DFT results

When Sr on C's site in 4H-SiC in P63mc (site 2a at 0 0 0.19) is calculated with DD-RSH-CAM (remark: further charges may be stable), the transition level above valence band (+4/+3) is 0.69 eV, the transition level below conduction band (+4/+3) is 2.67 eV, the transition level above valence band (+3/+2) is 1.69 eV, the transition level below conduction band (+3/+2) is 1.67 eV, the transition level above valence band (+2/+1) is 2.09 eV and the transition level below conduction band (+2/+1) is 1.27 eV.
When nitrogen replacing oxygen in β-Ga$_{2}$O$_{3}$ (site 4i at 0.5 0 0.76) is calculated with r²SCAN with HSE06 band edges, the unpaired electrons (charge +1) is 0.00, the unpaired electrons (charge 0) is 1 and the unpaired electrons (charge -1) is 0.00.